Computed values

Formula & Symmetry & Method & Result \\
\hline
FeCr2IrO8 & Cmmm & r2SCAN+U & field gradient's asymmetry (Fe) 0.11 \\
Ca2Au6GeSi & Pmmn & DFT (r2SCAN) & field gradient's asymmetry (Ge) 0.04 \\
TiMnPt6 & P63/mmc & DFT (r2SCAN) & field gradient's asymmetry (Mn) 0.09 \\
ordered Ba2Mg0.5Zn0.5 & P4/mmm & DFT (r2SCAN) & field gradient's asymmetry (Mg) 0.00; field gradient's asymmetry (Zn) 0.00 \\